formula & space group & case & functional & remark & result \\
\hline
amorphous phase of Al$_2$O$_3$ & - & one H2O molecule, at one cell's lowest site, centred 2 Å from the nearest atom of the undisturbed glass, closest contact H to O 1.42 Å & r²SCAN+rVV10 & not checked against measurements; a learned potential made the glass; for the intact gas, which may also react with the glass & E(host + dissolved gas) − E(host) − E(free gas) -0.94 eV; ZPE term in the dissolution energy 0.12 eV \\
molecule of H$_2$ occupying an interstice of an amorphous InGaZnO$_4$ network quenched at 3 kelvin per picosecond & - & mean over sites beside voids & DD-PBE0 & a learned potential made the glass; not checked against measurements & minimum activation energy for one-step splitting of H$_2$ into one metal-bonded H and one OH group at charge 0 0.62 eV; minimum activation energy for a single H$_2$ diffusion jump in the 0 charge state 0.81 eV \\
Ge & - & C$_{Ge}$-V$_{Ge}$ complex, net spin 1 μB at charge -1 and 2 μB at charge -2 & DFT-HSE06 & the spin is unsure; depends on the cell's size & configuration-coordinate difference ΔQ between the q = -1 and q = -2 equilibrium geometries 2.88 amu^½ Å; largest atom displacement on changing charge state, -1/-2 0.13 Å \\
chlorine transfer from adsorbed Al(CH$_3$CH(CH$_2$)CH$_3$)Cl to the Al-terminated Al$_3$Ta(110) surface leaving adsorbed Al(CH$_3$CH(CH$_2$)CH$_3$) & - & - & harmonic transition-state theory on optB88-vdW//rev-vdW-DF2 & the same calculation in rev-vdW-DF2 missed its lab check on barriers; no saddle was found on the path & log10(k$_f$/s⁻¹) at 200 °C 8.2; log10(k$_f$/s⁻¹) at 300 °C 9.2; log10(k$_f$/s⁻¹) at 400 °C 9.8 \\
a free-standing (112) film of 2 cation layers cut from anatase (I41/amd) TiO2 & - & bare & r²SCAN+rVV10 & not checked against measurements; the film left that phase as it relaxed, and what it became depends on the search & layer-averaged bond length for cation layer 1 (layer 1 outermost, both faces averaged) 1.846 Å \\
gas-phase dissociation 2-C5F8 → CF3CCCF2 + CF3 & - & parent molecule: octafluoro-2-pentyne & PBE0-D3(BJ)//ωB97X-D3(BJ) & not checked against measurements & bond dissociation energy at 0 K 3.24 eV \\
excess In atom dissolved in porous OSG (SiCOH) at two methyl groups per three Si & - & mean over cells' lowest sites & HSE06 on r²SCAN geometries & not checked against measurements; the glass is a bond-switching model & (+/0) level relative to the valence band maximum 4.91 eV \\
nitrogen incorporated interstitially at the coincidence phase boundary between (110)-oriented tetragonal MoSi$_2$ and Si-terminated, (111)-oriented cubic (3C) SiC & - & most stable interstitial site, one solute atom per 0.71 nm², matched at 4:9 surface cells, rotated by 0.1°, SiC strained by -2% and -2.3% & DFT-r2SCAN & not checked against measurements; an idealized interface, with no sites tried inside the SiC & segregation energy relative to an interstitial site in bulk MoSi$_2$ (negative = favourable) -4.98 eV \\
decomposition of adsorbed RhH(CO)$_4$ to adsorbed RhH(CO)$_3$ and adsorbed CO on the Rh(111) surface & - & - & non-spin-polarized r²SCAN+rVV10//rev-vdW-DF2 in VASP & the same calculation in rev-vdW-DF2 missed its lab check; these minima needn't be the lowest & forward energy barrier measured from the nearest reactant-side minimum along the reaction path 0.017 eV; E$_a$,rev from the local minimum directly following the TS 0.386 eV \\
Sn(SiH$_3$)$_3$⁺ + SiH$_3$ + 2e⁻ channel in electron ionization of gas-phase Sn(SiH$_3$)$_4$ & - & - & PBE0-D3(BJ)//ωB97X-D3(BJ) & not checked against measurements & E$_{th}$ (thermochemical, 0 K) 9.48 eV \\
the aqueous cleavage of the Si-N bond of Si(NH2)2-NH in the ring Si(NH2)2NH(SiH2NH) (a cluster model of silicon nitride) by acid hydrolysis with H3O⁺ & - & 3 further explicit waters, etchant at 1 mol/L, associative path & ωB97M-V/SMD//B3LYP-D4 & this method missed its lab check; in ωB97M-V/SMD it lies below a neighboring minimum, so is no barrier from that side & relative free energy of the second transition structure (H transfer) at 25 °C, with the sum of the isolated reactants set to zero -7.0 kJ/mol; G$_{rel}$ of the 3rd TS (2 H transfers, T = 25 °C, separated reactants as reference) -10.9 kJ/mol \\
short-circuited TaN(111)/Al$_{0.75}$Y$_{0.25}$N(0001)/TaN(111) capacitor with a wurtzite film and N-terminated electrodes & - & 8 cation planes thick, ordered alloy with zigzag chains of the rarer cation, rock-salt TaN strained to fit the film, abrupt single-domain model & r²SCAN+rVV10 & not checked against measurements; the electrode is strained by up to 7.8%; an electrode reconstructed & out-of-plane E-field in the film (negative if depolarizing) 1.7 MV/cm \\
gaseous MoO2Cl(OEt) & - & name: chloro(ethoxo)dioxomolybdenum & B2GP-PLYP-D3(BJ)//ωB97X-D3(BJ) & not checked against measurements; the ion is at best metastable & IP_ad 10.48 eV \\
2-atom molybdenum nucleus on clean θ-TaN(0001) (Ta-terminated) & - & lowest form found, unreacted with the surface & r²SCAN+rVV10 & this method missed its lab check; the program warned about an electronic state; the slab's magnetism may be an artefact & island binding energy per atom with respect to well-separated adatoms (> 0 if bound) 0.35 eV; detachment energy of one atom to an isolated adatom 0.70 eV; E/atom above the bulk metal 0.66 eV; energy released per atom on forming the adsorbed cluster from free gas-phase atoms (positive if exothermic) 5.33 eV \\
decomposition of adsorbed SiH$_3$OH to adsorbed SiH$_3$ and adsorbed OH on the Mo(111) surface & - & - & r²SCAN+rVV10//rev-vdW-DF2 & not checked against measurements & ΔE$_r$ (each adsorbed species calculated separately) -1.64 eV \\
YCo$_2$Si$_2$ & I4/mmm & averaged over orientations, single crystal with fully diffuse surfaces & r²SCAN + a Boltzmann size-effect model & not checked against measurements; its bulk resistivity comes from a calculation that missed its lab check & ρ(295 K) of a square wire, w = h = 5 nm 45.4 μΩ-cm; ρ(295 K) of a square wire, w = h = 10 nm 29.5 μΩ-cm; ρ(295 K) of a square wire, w = h = 20 nm 21.3 μΩ-cm; ρ(295 K) of a square wire, w = h = 50 nm 16.4 μΩ-cm \\
ferroelectric o-phase (Pca21) Hf$_{0.5}$Zr$_{0.5}$O$_2$ (001) layer between two grounded Mo (110) contacts & - & 8 cation planes thick, ordered alloy, bcc Mo strained to fit the film, single domain, polarization counted from cubic fluorite, with Si in place of all the outermost cations at its top interface, polarized away from the top interface, planes counted from the interface that the polarization points away from & r²SCAN+rVV10 & not checked against measurements & cation–anion polar displacement along the film normal in cation plane 2 0.22 Å; cation–anion polar displacement along the film normal in cation plane 3 0.26 Å; cation–anion polar displacement along the film normal in cation plane 4 0.28 Å; cation–anion polar displacement along the film normal in cation plane 5 0.28 Å; cation–anion polar displacement along the film normal in cation plane 6 0.29 Å; cation–anion polar displacement along the film normal in cation plane 7 0.28 Å \\
monoclinic HfO2 & P21/c & interstitial C, net spin 0 μB at charge 0 and 1 μB at charge -1, in a metastable form at charge -1 & HISS & a lower electronic state was found; one charge is never the lowest (negative U); such values missed their lab check & Franck–Condon shift d$_{FC}$ in charge state 0, from the geometry of charge state -1 2.04 eV; Huang–Rhys factor for lattice relaxation after the charge-state change -1 → 0, evaluated in charge state 0 61; effective phonon energy ħΩ in charge state 0, along the 0/-1 configuration coordinate 31 meV; Franck–Condon shift d$_{FC}$ in charge state -1, from the geometry of charge state 0 1.84 eV; Huang–Rhys factor for lattice relaxation after the charge-state change 0 → -1, evaluated in charge state -1 59; effective phonon energy ħΩ in charge state -1, along the 0/-1 configuration coordinate 28 meV \\
aqueous cleavage of the Si-O bond of Si(OH)2-O in the ring Si(OH)2O(SiH2O)2 (a cluster model of strained SiO2) by acid hydrolysis with H3O⁺ & - & 3 further explicit waters, etchant at 1 mol/L, associative path & ωB97M-V/SMD//B3LYP-D4 & this method missed its lab check; probably too high, as the hydronium must stay beside the bond & electronic energy change from the isolated reactants to the product complex -32.0 kJ/mol \\
a-In–Ga–Zn–O with cation ratio In:Ga:Zn = 1:3:6 & - & O atom (neighbours Zn at 2.03 Å (which has 4 O), Zn at 2.03 Å (4 O), In at 2.15 Å (5 O), In at 2.15 Å (4 O); 3.0 Å from the defect) at an O vacancy (charge +1; the missing O was bonded to 3 In and 1 Zn; nearest metals In at 2.3 Å, Zn at 2.5 Å, In at 2.5 Å, In at 2.6 Å and In at 3.0 Å) & DFT-r2SCAN & a learned potential made the glass; it may ionize in a larger cell; this form is never the stable one in HSE06 & integrated s spin density within the atom's PAW sphere 0.014 electrons; p-electron spin moment of the atom within its PAW sphere 0.056 electrons \\
HF-induced splitting of SiF$_3$-OSi(OH)$_3$ (SiO$_2$ model cluster) at its Si–O bond under aqueous conditions & - & 3 further explicit waters, etchant at 1 mol/L, associative path & PBE0-D3(BJ)/SMD//B3LYP-D4 & this method missed its lab check; the change with temperature is unreliable & log10(k$_{Eyring}$/s⁻¹) per bond at 80 °C with 1 mol/L etchant 7.0 \\
Ag$_3$BO$_3$ & R32 & r2SCAN structure & DFT-PBEsol & the lattice has imaginary phonons at 295 K in one or more functionals & Sharvin conductance per unit area through the (0001) plane 0.0990 ×10¹⁵ S/m²; Sharvin conductance per unit area through the (10$\bar{1}$0) plane 0.0853 ×10¹⁵ S/m²; Sharvin conductance per unit area through the (11$\bar{2}$0) plane 0.0856 ×10¹⁵ S/m²; Sharvin conductance per unit area through the (10$\bar{1}$1) plane 0.0977 ×10¹⁵ S/m² \\
RhSi deposition by thermal ALD on (011)-oriented, silicon-terminated RhSi (isostructural with MnP, b < a < c) exposed to RhF$_6$ and then SiH$_3$N(CH$_3$)$_2$ in each cycle & - & doses: 10 Pa for 2 s then 100 Pa for 10 s, with 5 s purges & a mean-field microkinetic model on RPBE//rev-vdW-DF2 (worse than guessing on published processes) & this model missed its lab check; some by-products' volatility is assumed; saturation is unsure, as dense layers rebuild the surface; etching; that may be false, as this functional puts deposition too far uphill; the amount may depend on the film's assumed reach; etching may be this functional's error & net growth per cycle of rhodium at a deposition temperature of 400 °C -7.5 atoms/nm²; net growth per cycle of silicon at a deposition temperature of 400 °C -7.5 atoms/nm² \\
gas-phase dissociation CoMe(CO)4 → CoMe(CO)3 + CO & - & - & r²SCAN-D4//ωB97X-D3(BJ) & not checked against measurements; a ground state's spin is unsure & bond dissociation energy at 0 K 1.54 eV \\
single Bi atom on free-standing graphene with a six-atom vacancy (one ring removed) whose 6 edge atoms are each terminated by one H & - & - & rev-vdW-DF2 on r²SCAN+rVV10 geometries & the same calculation in r2SCAN+rVV10 missed its lab check & E$_{sheet}$ + E$_{free}$ atom − E$_{sheet}$+atom at the most stable site 0.26 eV; ΔE$_{TS}$ for atom permeation, referenced to the gas-phase atom 1.32 eV; energy at the most stable site relative to an adatom on the pristine sheet -0.07 eV; ΔE$_{TS}$ for passing through the sheet (ref. adatom on pristine sheet) 1.50 eV \\
GaP & - & point defect C$_{Ga}$, charge -1, C relaxed off the site, no free-carrier scattering, 1e20 defects/cm³ & r²SCAN + T-matrix and Boltzmann transport & this method missed its lab check on dopants that give free carriers; the defect's scattering is probably a little low & phonon thermal conductivity at 200 K 57.4 W/(m K); phonon thermal conductivity at 400 K 32.7 W/(m K); phonon thermal conductivity at 600 K 23.7 W/(m K) \\
the gas-phase dissociative electron attachment e⁻ + BBr2(SH) → BBr(SH)⁻ + Br & - & - & PBE0-D3(BJ)//ωB97X-D3(BJ) & not checked against measurements & E$_{th}$ (thermochemical, 0 K) 3.09 eV \\
amorphous In-Ga-Zn oxide (In:Ga:Zn = 3:1:2) & - & metal atom (of those within 4 Å) whose 1s level changes most at an O vacancy (charge +2) & HSE06 on r²SCAN geometries & such values missed their lab check; a learned potential made the glass; some sites include a lasting rearrangement of the glass & arithmetic mean of the unsigned ⁶⁷Zn quadrupole couplings C_Q (eQV_zz/h) at 9 such zinc sites 40.0 MHz; ⁶⁷Zn NMR quadrupolar coupling magnitude abs(C_Q), lowest of 9 Zn sites 19.4 MHz; max abs(C_Q) of ⁶⁷Zn over 9 sites where the atom is Zn 55.0 MHz; 1σ spread in the magnitude of C_Q(⁶⁷Zn) across 9 Zn sites 13.1 MHz; size of the quadrupole coupling C_Q of ⁶⁷Zn (mean over the 5 sites where it's bonded to 3 O) 49.4 MHz; size of the quadrupole coupling C_Q of ⁶⁷Zn (mean over the 4 sites where it's bonded to 4 O) 28.2 MHz \\
monoclinic ZrO$_2$ & - & point defect C$_{O}$, charge +2, spin 1, on the O site with 3 Zr at a mean 2.09 Å, about C1 symmetry, nucleus: Zr with 6 O at 2.03 to 2.32 Å and 1 C at 2.44 Å, 2.44 Å from the atom with the most spin & DD-PBE0 on HSE06 geometries & this charge is never the stable one; the ground state is unsure; the isotropic part is numerically unsure by about 3 MHz; the isotropic part lacks core polarization & isotropic ⁹¹Zr HFCC -25.9 MHz \\
Si(111), with one CH3 on each top Si atom & - & etch step (*Si)3Si(CH3) + HF(g) + H2O(g) → (*Si)2SiF(CH3) + *SiH + H2O(g) (HF breaking the Si-Si back bond, with H2O as the proton's relay), 1.15 nm² cell & rev-vdW-DF2//r²SCAN+rVV10 & r2SCAN+rVV10 missed its lab check on barriers & E(TS) − E(adsorbed reactants) 2.95 eV; relative TS energy (separated reactants = 0) 2.32 eV; E(TS) − E(adsorbed products) 2.35 eV \\
near-interface V_O, amorphous HfO$_2$ on 1L WS$_2$ & - & 6.1 Å into the amorphous HfO2 from interface 1, at a site bonded to 3 Hf & TASK & one site in one model; includes a wider rearrangement of the stack; not converged with the cell's size; a lower structure may be missing; the same calculation in HSE06 missed its lab check & Hubbard U of the defect level, U_eff, with q = +1 as the middle charge state -0.10 eV \\
isolated H⁰–Ga⁰ atom pair & - & lowest electronic state found, relative to the separate atoms & scalar-relativistic r²SCAN & not checked against measurements & energy relative to the separated atoms at R = 0.05 Å 6094.9 eV; energy relative to the separated atoms at R = 0.07 Å 3831.0 eV; energy relative to the separated atoms at R = 0.1 Å 2254.2 eV; energy relative to the separated atoms at R = 0.125 Å 1580.8 eV; energy relative to the separated atoms at R = 0.15 Å 1160.0 eV; energy relative to the separated atoms at R = 0.2 Å 672.7 eV \\